1. beta-silicon nitride, -1% (10-10) biaxial strain: PW91 effective mass of electrons 0.50 m_e; vs measured: Si3N4 (amorphous): electron mass 0.5 m_e (film, approximate value)
2. MnCoFe$_2$ [C2/m, No. 12], under +3.38% shear between [100] and [010]: DFT-PBEsol (remark: doubtful) mean NN distance 2.416 Å, shortest Co–neighbor distance in the first coordination shell 2.418 Å, largest Co–ligand distance in the first coordination shell 2.480 Å
3. VO$_2$ (vanadium dioxide) [I4/mmm, No. 139], in the ferromagnetic phase: DFT-PBEsol net magnetic moment μ 0.3 μ_B/atom
4. W$_2$Nb$_3$ [Fmmm, No. 69]: r2SCAN+rVV10 (remark: doubtful: it includes the strain energy of another functional's geometry) E$_f$ 0.0 eV/atom